Calculated properties

LuLa4Sc3Si4 [C2/m], +0.5% uniaxial strain along [001] / DFT-PBEsol / volume 24.8 Å³/atom
Ga2Al3As4Sb [R3m] / DFT-PBEsol / lattice constant a 4.087 Å / lattice constant c 50.12 Å / density 4.411 g/cm³ / mean distance to the nearest neighbour 2.478 Å